crystal & space group & case & theory & remark & result \\
\hline
Cl loss from SiHCl$_3$* to give SiHCl$_2$* and Cl* on the Si-terminated (10-12) facet of TaSi$_2$ already carrying 17.7 Ta adatoms per nm² & - & A = 1.53 nm² & RPBE//rev-vdW-DF2 & the layer has a lower arrangement that the search missed; the saddle is mainly another motion than the bond's breaking; further bonds break past the saddle & E$_a$,app (from the gas-phase reactant) 0.26 eV \\
reaction RhCp(CO)2* → Rh(cyclo[CCHCHCHCH])(CO)2* + H* on Rh(211) precovered with 11.2 H per nm² & - & A = 1.78 nm² & rev-vdW-DF2 & this method missed its lab check on clean surfaces' barriers; an adsorbate's ring lies on the surface, and has nearly left its metal; the barrier may be too low, as DFT didn't follow the whole path; DFT didn't follow the whole path; the saddle is mainly another motion than the bond's breaking & transition-state energy relative to the adsorbed reactant 0.74 eV \\
amorphous In-Zn-O with In:Zn = 2:1 & - & O atom (bonded to 3 In; 3.77 Å from the defect) at an O vacancy (charge 0; the missing O was bonded to 3 In and 1 Zn; nearest metals Zn at 1.8 Å, In at 1.8 Å, In at 2.5 Å, In at 2.7 Å and Zn at 3.8 Å) & LAK on r2SCAN geometries & such values missed their lab check; a learned potential made the glass; the sign means little, as η is near 1 & C_Q(¹⁷O) -3.99 MHz \\
SiH$_2$Cl$_2$* → SiH$_2$Cl* + Cl* on Co/Si-terminated CoSi(100) with 3.2 Me-amd per nm² & - & 1.56 nm² cell, Me-amd: N,N'-dimethylacetamidinate & harmonic transition-state theory on rev-vdW-DF2 & this method missed its lab check on clean surfaces' barriers; the layer rearranges into a lower form than its reference; the layer has a lower arrangement that the search missed & log10 of the site-normalized backward rate constant in s⁻¹ at unit coverages, 300 °C 1.4 \\
vacuum-separated HfO$_2$ (001) slab containing 6 cation planes and constructed from the non-centrosymmetric orthorhombic structure (space group Pca2_1) & - & polar direction [001], 1×2 periodicity, adsorbed F⁻ (positive face) and F substituting for lattice O (negative face), each at 3 per 52 Å² cell & r2SCAN+rVV10 & not checked against measurements; it may have no barrier to the lower form; only metastable; the k-mesh can miss a band edge & χ (bulk CBM, P⁻ surface) 2.88 eV \\
amorphous In-Zn-O with In:Zn = 1:5 & - & O atom (bonded to 4 Zn at 1.94 to 2.14 Å), quenched structure 4, no defects & DFT (r2SCAN) & such values missed their lab check; a learned potential made the glass & C_Q(¹⁷O) 1.30 MHz; asymmetry parameter η of the electric field gradient tensor 0.45 \\
pristine TiN(100) after an uptake of 16.8 F atoms nm⁻² & - & recoil ejection of TiF from the surface, TiF recoiling as a unit along the outward normal, bound to the surface by 5 Ti–N bonds, its Ti initially 1.80 Å below the uppermost atom, 0.71 nm² supercell at 0 K & r2SCAN molecular dynamics & not checked against measurements & outward translational energy of desorbed TiF (estimated, 11.49 eV recoil) 0.91 eV; outward translational energy of desorbed TiF (estimated, 12.28 eV recoil) 2.24 eV \\
amorphous In-Ga-Zn-O (In:Ga:Zn = 2:1:2) & - & O atom (bonded to 1 In, 2 Ga and 1 Zn; 3.92 Å from the defect) at interstitial H (charge +1; as a hydroxyl; nearest metals Zn at 2.5 Å, Zn at 2.6 Å, In at 2.8 Å, In at 2.8 Å and In at 3.2 Å) & LAK on r2SCAN geometries & such values missed their lab check; a learned potential made the glass; includes a lasting rearrangement of the glass & C_Q(¹⁷O) 1.99 MHz \\
amorphous Si$_2$N$_2$O terminated with 1.7 NH$_2$, 3.4 OH and 3.4 NH per nm² & - & F atom (bonded to C; one of 6 alike) of intact adsorbed hexafluoroacetylacetone (enol), adsorbed at an areal density of 0.85/nm² & r2SCAN+rVV10 & one small patch, and a learned potential made the glass; the surface is metastable, as it has a lower form; at best metastable, as a reacted form is lower & F-C bond distance 1.34 Å; height above the topmost non-hydrogen atom of the adsorbate-free surface 2.6 Å \\
antipolar orthorhombic (Pbca) Hf0.75Zr0.25O2 with Ge on 3.12% of the cation sites & - & stress-free, one quasi-random Hf23Zr8GeO64 cell & HSE06 on r2SCAN+rVV10 geometries & not checked against measurements & calculated VBM–CBM gap (counting any defect levels) 5.20 eV \\
HfO$_2$ + 6.25 at.% La (cation basis), orthorhombic Pbca, antipolar, with 1.56% of O sites empty to balance the dopant charge & - & on a (111) polar-phase template at +3% epitaxial strain, in its own energetically favored orientation, one Hf$_{30}$La$_2$O$_{63}$ quasirandom configuration & r2SCAN+rVV10 & - & effective coordination number of lanthanum 7.3; mean bond length at La sites 2.445 Å; effective coordination number of hafnium 6.6; mean bond length at Hf sites 2.143 Å; effective coordination number of oxygen 3.3; mean bond length at O sites 2.150 Å \\
ordered Hf$_{0.5}$Zr$_{0.5}$O$_2$ & Pc, no. 7 & gold substituting for hafnium, total magnetization (μB): 0 for q = -3, 1 for q = -4 & DD-r2SCAN & it has rearranged away from the named sites; one charge is never the lowest (negative U); from an extrapolated curve; such values missed their lab check & Franck–Condon shift d$_{FC}$ in charge state -4, from the geometry of charge state -3 1.67 eV; mean number of phonons emitted (Huang–Rhys factor) on relaxing in charge state -4 from the charge -3 geometry 79 \\
Si(100)-(2×1):F with one F on each dimer atom & - & etch step (*Si)2(*SiF)SiF + HF(g) → (*Si)2SiF2 + *SiHF (HF breaking the Si-Si dimer bond), cell area 1.18 nm² & r2SCAN+rVV10 & not checked against measurements & reactant adsorption energy before reaction (negative means binding) -0.42 eV \\
3C-silicon carbide & F-43m, no. 216 & cobalt substituting for silicon, total magnetization (μB): 4 for q = -1, 3 for q = -2 & HSE06 + one-dimensional multiphonon theory & the spin is unsure; other routes probably dominate; such values missed their lab check badly, and real capture can be far faster & electron-capture cross section of the -1 charge state at 300 K, direct multiphonon process 5.2e-23 cm²; electron-capture cross section of the -1 charge state at 150 K, direct multiphonon process 1.7e-23 cm²; electron-capture cross section of the -1 charge state at 450 K, direct multiphonon process 8.2e-23 cm²; direct multiphonon rate coefficient for electron capture at T = 300 K into the defect with initial charge q = -1 1.1e-15 cm³/s; apparent activation energy for thermally activated electron capture, from σ$_n$(T) near 300 K, capture at charge -1 0.03 eV \\
bare (0001)-oriented Ru & - & band of the skeletal bend at CH bonded to two C and N (mixed with the skeletal bend at N bonded to two C and Ru; rock of CH3 bonded to C; the 3rd highest in wavenumber of 3 such; one mode per cell) at the reacting site after the step SiH3(NiPr2) → SiH3* + NiPr2*, simulation cell of 1.0 nm² & DFT-PBEsol & not checked against measurements; the product may have lower forms & infrared intensity per cell for polarization perpendicular to the surface 0.0 km/mol \\
Hf$_{0.5}$Zr$_{0.5}$O$_2$:N,F in the polar Pca21 orthorhombic phase, 1.56% N and 1.56% F anion-site substitution & - & fully relaxed, one Hf$_{16}$Zr$_{16}$O$_{62}$NF SQS, uniform shift-across (SA) switching path through Pbcm, O passing through the cation planes & DFT-PBEsol & the same calculation in r2SCAN+rVV10 missed its lab check; real films switch at far lower fields & intrinsic coercive field for forward switching, from the steepest slope of the energy path 17.3 MV/cm; E$_c$,int from the path's maximum slope, backward direction 17.4 MV/cm \\
gas-phase oxidative addition Rh(EtCp)(CO) + CH3OH → RhH(CH3O)(EtCp)(CO) & - & - & transition-state theory with Eckart tunneling on r2SCAN-D4//ωB97X-D3(BJ) & the same calculation in ωB97M-V missed its lab check on rates; may be far slower at low pressure & common logarithm of the high-pressure limiting rate coefficient in cm³ molecule⁻¹ s⁻¹ at 100 °C -11.9; common logarithm of the high-pressure limiting rate coefficient in cm³ molecule⁻¹ s⁻¹ at 200 °C -12.6; common logarithm of the high-pressure limiting rate coefficient in cm³ molecule⁻¹ s⁻¹ at 300 °C -13.0; common logarithm of the high-pressure limiting rate coefficient in cm³ molecule⁻¹ s⁻¹ at 400 °C -13.3 \\
β-ZrF$_4$(100) decorated with a single ZrF$_4$ unit & - & reaction Zr(THF)2* + 4 F* → ZrF4(THF)2(g) at the added Zr atom (originally bonded to 6 F), cell area 1.54 nm² & rev-vdW-DF2//r2SCAN+rVV10 & not checked against measurements; a state may be metastable & desorption energy (E$_{des}$) of the etch product 2.18 eV \\
the aqueous equilibrium [TaO(OH)3(H2O)2] + C6H9NO6 ⇌ [Ta(C6H6NO6)(OH)2(H2O)] + 3 H2O & - & ligand, in any protonation state: nitrilotriacetate & PBE0-D3(BJ)/SMD//B3LYP-D4 with no outer waters & not checked against measurements, and ωB97M-V/SMD's mean absolute error on binding constants is 9.3 log units & log K at 25 °C 16.7 \\
gas-phase reaction Ru(C2H5)Cp(CO) + Si(NH2)(OSiH3)3 → RuH(NHSi(OSiH3)3)(C2H5)Cp(CO) & - & second reactant: a molecular model of an amino group on oxide; surface modeled: silicon oxynitride & transition-state theory with Eckart tunneling on r2SCAN-D4//ωB97X-D3(BJ) & not checked against measurements & common logarithm of the high-pressure limiting rate coefficient in cm³ molecule⁻¹ s⁻¹ at 100 °C -24.3; common logarithm of the high-pressure limiting rate coefficient in cm³ molecule⁻¹ s⁻¹ at 200 °C -22.9; common logarithm of the high-pressure limiting rate coefficient in cm³ molecule⁻¹ s⁻¹ at 300 °C -22.0; common logarithm of the high-pressure limiting rate coefficient in cm³ molecule⁻¹ s⁻¹ at 400 °C -21.3 \\
sphalerite zinc telluride & - & cobalt substituting for zinc, charge-state-specific ground-state geometry & hybrid DFT (HSE06) & not checked against measurements & minimum eigenvalue of the elastic dipole tensor P(q = -1), electron chemical potential at the VBM (positive for a defect that expands the host) -2.4 eV; elastic dipole tensor, middle principal component, q = -1, E$_F$ at VBM, positive if the defect expands the lattice -2.4 eV; maximum principal elastic dipole, charge -1, E$_F$ − E$_{VBM}$ = 0 (positive for expansion) -0.9 eV \\
rhombohedral aluminum fluoride & - & bromine substituting for fluorine, Δμ$_i$ = 0 for all elements, relative to the elemental phases & hybrid DFT (HSE06) & not checked against measurements & energy of defect formation with the Fermi level at the gap centre 5.82 eV; thermodynamically stable charge state at E$_F$ = E$_{VBM}$ + E$_g$/2 0.00 e; ΔE$_f$(q = +3) with the Fermi energy at the VBM 0.39 eV; ΔE$_f$(q = +2) with the Fermi energy at the VBM 0.59 eV; ΔE$_f$(q = +1) with the Fermi energy at the VBM 2.54 eV; ΔE$_f$(q = 0) with the Fermi energy at the VBM 5.82 eV \\
cubic Al (aluminum) & Fm-3m, no. 225 & Ir randomly substituted for Al, c = 12.0/100 per lattice site & DFT-PBEsol & - & density of states at the Fermi level 0.35 states/(eV atom) \\
second intermediate in the aqueous cleavage of the Si-N bond of SiCl(OH)2-NHSiH3 (a cluster model of nitride with leftover Cl) by HF2⁻ with NH4⁺ & - & 3 further explicit waters, etchant at 1 mol/L, its parts already together, associative path; at this point: adduct & ωB97M-V/SMD//B3LYP-D4 & - & Wiberg bond index of the Si–N bond to the leaving group 0.48; IAO atomic charge at the Si centre 1.80 e; partial charge on the leaving nitrogen from intrinsic atomic orbital analysis -0.96 e; Wiberg bond index of the newly formed Si–F bond 0.59 \\